At the HSE06 ΔSCF on r²SCAN geometries level, a Zn atom (neighbours O at 1.94, 1.97, 1.99, 2.18 and 2.34 Å; nearest metal In at 3.12 Å) in amorphous In-Ga-Zn oxide (In:Ga:Zn = 4:1:1) (defect-free, quenched sample 4) (remark: not checked against measurements; a learned potential made the glass) shows a ΔBE(Zn 2p) relative to the Zn mean in the defect-free film of -0.20 eV. At the LAK ΔSCF on r²SCAN geometries level, a Zn atom (neighbours O at 1.84, 1.89 and 1.95 Å; nearest metal Ga at 2.91 Å; 2.4 Å from the defect) at an O vacancy (charge +2; the missing O was bonded to 1 Ga and 2 Zn; nearest metals Zn at 2.4 Å, Zn at 2.6 Å, Ga at 2.8 Å, Ga at 3.4 Å and Ga at 3.4 Å) in amorphous In-Ga-Zn oxide (In:Ga:Zn = 1:3:2) (remark: not checked against measurements; a learned potential made the glass; without the cell's charged background, about 0.2 eV higher per unit of positive charge) shows a ΔBE(Zn 2p) relative to the Zn mean in the defect-free film of 0.31 eV. At the r²SCAN ΔSCF level, a Zn atom (neighbours O at 1.86, 1.92, 2.08 and 2.09 Å; nearest metal Zn at 2.89 Å; 2.42 Å from the defect) at interstitial H (charge +1; as a hydroxyl; nearest metals Zn at 2.4 Å, Zn at 2.4 Å, Zn at 2.4 Å, Ga at 2.4 Å and In at 2.7 Å) in amorphous InGaZnO4 of low density (5.53 g/cm³) (remark: not checked against measurements; a learned potential made the glass; without the cell's charged background, about 0.2 eV higher per unit of positive charge) shows a ΔBE(Zn 2p) relative to the Zn mean in the defect-free film of 0.28 eV. At the LAK ΔSCF on r²SCAN geometries level, a Zn atom (neighbours O at 1.92, 1.99 and 2.00 Å; nearest metal Zn at 2.80 Å; 3.41 Å from the defect) at an O vacancy (charge +2; the missing O was bonded to 2 In, 1 Ga and 1 Zn; nearest metals In at 2.2 Å, Ga at 2.3 Å, In at 2.3 Å, Zn at 2.9 Å and Zn at 3.4 Å) in amorphous phase of In-Ga-Zn-O with 2:1:3 cation stoichiometry (remark: not checked against measurements; a learned potential made the glass; includes a lasting rearrangement of the glass; without the cell's charged background, about 0.2 eV higher per unit of positive charge) shows a ΔBE(Zn 2p) relative to the Zn mean in the defect-free film of 0.77 eV. According to HSE06 ΔSCF on r²SCAN geometries, a Zn atom (neighbours O at 1.84, 1.89 and 1.96 Å; nearest metal Ga at 3.03 Å) in amorphous phase of In-Ga-Zn-O with 2:1:1 cation stoichiometry (defect-free, quenched sample 6) (remark: not checked against measurements; a learned potential made the glass) has a ΔBE(Zn 2p) relative to the Zn mean in the defect-free film of 0.47 eV. At the HSE06 ΔSCF on r²SCAN geometries level, a Zn atom (neighbours O at 1.92, 1.97, 1.98 and 2.06 Å; nearest metal Zn at 2.86 Å) in amorphous In-Ga-Zn oxide (In:Ga:Zn = 1:1:2) (defect-free, quenched sample 3) (remark: not checked against measurements; a learned potential made the glass) shows a ΔBE(Zn 2p) relative to the Zn mean in the defect-free film of -0.26 eV. According to LAK ΔSCF on r²SCAN geometries, a Zn atom (neighbours O at 1.89, 1.90 and 1.95 Å; nearest metal Zn at 3.11 Å; 2.48 Å from the defect) at an O vacancy (charge +2; the missing O was bonded to 1 In and 3 Zn; nearest metals In at 1.6 Å, Zn at 2.5 Å, Zn at 2.5 Å, Zn at 2.7 Å and Ga at 3.0 Å) in amorphous In-Ga-Zn oxide (In:Ga:Zn = 1:1:4) (remark: not checked against measurements; a learned potential made the glass; without the cell's charged background, about 0.2 eV higher per unit of positive charge) has a ΔBE(Zn 2p) relative to the Zn mean in the defect-free film of 0.80 eV. At the r²SCAN ΔSCF level, a Zn atom (neighbours O at 1.95, 2.00 and 2.06 Å; H at 1.60 Å; nearest metal Zn at 2.71 Å; 1.6 Å from the defect) at an O vacancy holding one H (charge -1; as H on metal; the missing O was bonded to 1 In and 3 Zn; nearest metals In at 1.9 Å, Zn at 1.9 Å, Zn at 2.3 Å, Zn at 2.4 Å and Zn at 3.6 Å) in a-In-Zn-O (cation ratio In:Zn = 1:2) (remark: not checked against measurements; a learned potential made the glass; it may ionize in a larger cell; metals trap two of the electrons, and in HSE06 such forms are almost never as stable as charge +1; without the cell's charged background, about 0.2 eV higher per unit of positive charge) shows a ΔBE(Zn 2p) relative to the Zn mean in the defect-free film of 0.28 eV. According to HSE06 ΔSCF on r²SCAN geometries, a Zn atom (neighbours O at 1.93, 1.93, 2.05 and 2.15 Å; nearest metal In at 3.10 Å) in amorphous In-Ga-Zn oxide (In:Ga:Zn = 3:1:2) (defect-free, quenched sample 3) (remark: not checked against measurements; a learned potential made the glass) has a ΔBE(Zn 2p) relative to the Zn mean in the defect-free film of 0.18 eV. According to HSE06 ΔSCF, a Zn atom (bonded to 4 O at 1.93 to 2.13 Å; 4.1 Å from the defect's centre; 3.2 Å into the amorphous InGaZnO4 from the interface) at a Ga vacancy with added H (charge 0; 2.8 Å into the amorphous InGaZnO4 from the interface) in a stack of amorphous SiO2 on an amorphous InGaZnO4 substrate (remark: atoms' shifts narrowly missed their lab check; one small model of the interface; includes a wider rearrangement of the stack) has a Zn 2p core-electron binding energy shift (ΔCEBE), zeroed at the interior average of the amorphous InGaZnO4 film without the defect of 0.42 eV. According to r²SCAN ΔSCF, a Zn atom (neighbours O at 1.90, 1.93, 2.10 and 2.19 Å; nearest metal Zn at 2.66 Å; 3.9 Å from the defect) at interstitial H (charge +1; as a hydroxyl; nearest metals Zn at 2.5 Å, In at 2.5 Å, Zn at 2.8 Å, In at 2.8 Å and Zn at 2.8 Å) in amorphous phase of In-Ga-Zn-O with 1:3:6 cation stoichiometry (remark: not checked against measurements; a learned potential made the glass; without the cell's charged background, about 0.2 eV higher per unit of positive charge) has a ΔBE(Zn 2p) relative to the Zn mean in the defect-free film of 0.63 eV. At the r²SCAN ΔSCF level, a Zn atom (neighbours O at 1.96, 1.98, 2.02 and 2.03 Å; nearest metal Zn at 2.67 Å; 3.21 Å from the defect) at interstitial H (charge +1; as a hydroxyl; nearest metals Zn at 2.5 Å, Zn at 2.5 Å, Zn at 2.6 Å, Zn at 2.6 Å and Zn at 2.6 Å) in a-In-Zn-O (cation ratio In:Zn = 1:3) (remark: not checked against measurements; a learned potential made the glass; includes a lasting rearrangement of the glass; without the cell's charged background, about 0.2 eV higher per unit of positive charge) shows a ΔBE(Zn 2p) relative to the Zn mean in the defect-free film of -0.13 eV.